Calculated properties

## Sc3SbTe3 in I4132
r2SCAN+rVV10 results
density: 5.34 g/cm³
energy above competing phases: 8 meV/atom
cohesive energy: 4.62 eV/atom
states at Fermi level: 0.06 per eV per atom

## TiW₇ intermetallic in #123, (201) face
r2SCAN+rVV10 results
surface energy: 4.07 J/m2

## beta-Ni₂O₇P₂
r2SCAN+U results
formation energy: -2.09 eV/atom

## OTeZr in #129
r²SCAN results
calculated band gap: 0.90 eV